Simulation summary

r²SCAN gives a Ga atom (bonded to 4 O; 3.90 Å from the defect) at an O vacancy holding one H (charge +1; as H on metal; the missing O was bonded to 1 In and 2 Ga; nearest metals Ga at 1.8 Å, Ga at 1.8 Å, In at 2.2 Å, Zn at 3.4 Å and In at 3.4 Å) in amorphous InGaZnO4 of low density (5.53 g/cm³) (remark: not checked against measurements; a learned potential made the glass; without the cell's charged background, about 0.2 eV higher per unit of positive charge; with the core hole its sign may differ) a Ga 1s XPS binding energy shift (initial-state approximation) referenced to the mean of all Ga sites in the defect-free film of -0.25 eV and a Ga 1s binding energy shift without final-state effects, relative to the same atom in the absence of the defect of 0.00 eV.